rev-vdW-DF2 predicts that an adjacent Mn-on-W and O-on-Se substitution pair in suspended monolayer 2H-WSe2 (remark: its spin or shape changed in this method; not checked against measurements) has a formation energy when neutral (from α-Mn, O2 gas, bcc W and solid Se) of -0.44 eV.
HSE06 hybrid DFT predicts that CH3-for-Se substitution in a suspended 2H-MoSe2 monolayer (remark: the same atoms are lower as another defect; a lower bound, as the guest's own compounds aren't counted; not checked against measurements) has an E_f (q = 0), Mo-rich, μ_C from graphite and μ_H from H2 gas of 1.72 eV and an E_f (q = 0), Se-rich, μ_C from graphite and μ_H from H2 gas of 2.87 eV.
HSE06 hybrid DFT predicts that O on N's site beside O on N's site in free-standing monolayer h-BN (remark: depends on the cell's size; not checked against measurements) has a formation energy when neutral (from O2 gas and N2 gas) of 0.88 eV.
HSE06 hybrid DFT predicts that As_Se in free-standing monolayer penta-PdSe2 (remark: a hybrid suits the metal reservoir poorly; a lower bound, as the guest's own compounds aren't counted; not checked against measurements) has an E_form (neutral, Se-rich, solid As reservoir) of 0.77 eV and an E_form (neutral, Pd-rich, solid As reservoir) of 0.12 eV.